RPBE ΔSCF on r2SCAN+rVV10 geometries gives a surface Co atom (bonded to 9 Co, and to Si of the adsorbate; level with the adsorbate-free surface's top heavy atom) beside reacted SiMe3(NHSiMe3) (split into C5H16NSi2 (on Co) and CH3 (on Co)) on clean Co(0001) surface (coverage 0.68 per nm²) (remark: its lab check passed, but had no case like this; other products may be lower; about the mean of a spin-split line) a Co 2p3/2 relative binding energy (substrate line set to zero) of -0.03 eV.

r2SCAN ΔSCF on r2SCAN+rVV10 geometries gives a Co atom (bonded to 7 C) of intact adsorbed CoCp(CO)2 on pristine MgO(100) (coverage 0.71 per nm²) (remark: not checked against measurements; less sure, as electrons probably drifted into a level that the hole pulls down; less sure for a transition metal in a compound) a ΔEB(Co 2p3/2) w.r.t. Co bonded to 7 C in gas-phase CpCo(CO)2 of -0.31 eV and a final-state (screening) part of the Co 2p3/2 shift (relative to Co bonded to 7 C in gaseous CoCp(CO)2) of -1.01 eV.

r2SCAN ΔSCF on r2SCAN+rVV10 geometries gives a Co atom (bonded to 5 C and Co; one of 2 alike) of intact adsorbed dicobalt hexacarbonyl tert-butylacetylene on hydroxylated monoclinic ZrO2(-111), with 4.5 bridging OH per nm² (coverage 0.75 per nm²) (remark: not checked against measurements; at best metastable, as a reacted form is lower; less sure, as electrons probably drifted into a level that the hole pulls down; less sure for a transition metal in a compound) a core-level Co 2p3/2 binding-energy shift (relative to Co bonded to 5 C and Co in gaseous CCTBA) of -0.65 eV and a final-state (screening) part of the Co 2p3/2 shift (relative to Co bonded to 5 C and Co in gaseous CCTBA) of -0.80 eV.

r2SCAN ΔSCF on r2SCAN+rVV10 geometries gives a Co atom (in C3CoO3; bonded to 3 C, and to 2 Si and Ti of the surface) of reacted Co(CO)3(NO) (split into C3CoO3 (on Si and Ti), N (on Si and Ti) and O (on Si and Ti)) on clean C54-TiSi2(001) (coverage 0.64 per nm²) (remark: not checked against measurements; the thin slab distorts; the surface is metastable, as it has a lower form; other products may be lower; less sure for a transition metal in a compound) a vacuum-referenced Co 2p3/2 BE shift (WF of the adsorbate-free surface added) from Co coordinated to N and 3 C in Co(CO)3(NO) vapor of -3.99 eV, an initial-state part of the Co 2p3/2 shift (relative to Co bonded to N and 3 C in gaseous Co(CO)3(NO), after adding the adsorbate-free surface's work function) of -1.34 eV and a final-state (screening) part of the Co 2p3/2 shift (relative to Co bonded to N and 3 C in gaseous Co(CO)3(NO), after adding the adsorbate-free surface's work function) of -2.65 eV.

PBEsol ΔSCF on r2SCAN+rVV10 geometries gives a surface Co atom (bonded to 7 Si, and to Ti of the adsorbate; 0.6 Å below the adsorbate-free surface's top heavy atom) beside reacted TiI4 (split into I3Ti (on Co and Si) and I (on Co and Si)) on bare CoSi2(111), ending in a Si-Co-Si trilayer (coverage 0.91 per nm²) (remark: its lab check passed, but had no case like this; other products may be lower) a Co 2p3/2 relative binding energy (substrate line set to zero) of -0.11 eV.

r2SCAN ΔSCF on r2SCAN+rVV10 geometries gives a Co atom (bonded to 5 C; one of 2 alike) of intact adsorbed dicobalt hexacarbonyl tert-butylacetylene on TaN(100) (cubic, clean, distorted) (coverage 0.65 per nm²) (remark: not checked against measurements; the thin slab distorts; the surface is metastable, as it has a lower form; a lower magnetic state wasn't used; partly dissociated, with a bond stretched by over 18%; the slab is probably too thin, so it may be 0.4 eV off; less sure for a transition metal in a compound) a core-level Co 2p3/2 binding-energy shift (relative to Co bonded to 5 C and Co in gaseous CCTBA, after adding the adsorbate-free surface's work function) of -3.61 eV, an initial-state part of the Co 2p3/2 shift (relative to Co bonded to 5 C and Co in gaseous CCTBA, after adding the adsorbate-free surface's work function) of -1.45 eV and a final-state (screening) part of the Co 2p3/2 shift (relative to Co bonded to 5 C and Co in gaseous CCTBA, after adding the adsorbate-free surface's work function) of -2.16 eV.

PBEsol ΔSCF on r2SCAN+rVV10 geometries predicts that a Co atom (bonded to 5 C and Co) of intact adsorbed dicobalt hexacarbonyl tert-butylacetylene on bare α-Al2O3 (0001) substrate (coverage 0.73 per nm²) (remark: not checked against measurements; a bond of the surface opens; less sure for a transition metal in a compound) has a core-level Co 2p3/2 binding-energy shift (relative to Co bonded to 5 C and Co in gaseous CCTBA) of -0.08 eV.

r2SCAN ΔSCF on r2SCAN+rVV10 geometries gives a Co atom (in C11H10Co2O5; bonded to 4 C and Co, and to O of the surface) of the adsorbed product of the step CCTBA → CO* + C11H10Co2O5* (CCTBA dissociates at its Co-C bond) on clean m-HfO2(-111) (coverage 0.76 per nm²) (remark: not checked against measurements; the product may have lower forms; less sure for a transition metal in a compound) a core-level Co 2p3/2 binding-energy shift (relative to Co bonded to 5 C and Co in gaseous CCTBA) of -0.90 eV, an initial-state part of the Co 2p3/2 shift (relative to Co bonded to 5 C and Co in gaseous CCTBA) of 0.08 eV and a final-state (screening) part of the Co 2p3/2 shift (relative to Co bonded to 5 C and Co in gaseous CCTBA) of -0.98 eV.